First-principles data

| Crystal | Symmetry | Case | Method | Remark | Result |
|---|---|---|---|---|---|
| Mo<sub>3</sub>Al | No. 223 | bound Ar–vacancy pair, with the vacancy on the Mo site,, Ar coordination: 6 Mo + 4 Al | r2SCAN meta-GGA | - | Bader charge on Ar -0.37 e; Bader atomic volume of argon 14.7 Å³ |
| non-crystalline WO<sub>3</sub> | - | one Ar atom, solute at rest in its lowest-energy site in one amorphous cell, centred 3.17 Å from the nearest atom of the solute-free host, minimum solute–host separation r(Ar–O) = 3.24 Å | r2SCAN+rVV10 | a learned potential made the glass; its cells are open ones, with large voids | Ar Bader charge 0.01 e; max. glass-atom displacement 0.07 Å; glass strain energy 0.01 eV |
| titanium(IV) carbide | No. 225 | Ar diffusing interstitially, at the rate-limiting saddle point for three-dimensional migration, Ar adjacent to 3 Ti and 4 C, host C shifted off the lattice sites, while at equilibrium Ar replaces one C and pushes it out | r2SCAN meta-GGA | - | Bader charge on Ar -0.27 e; Bader atomic volume of argon 15.0 Å³ |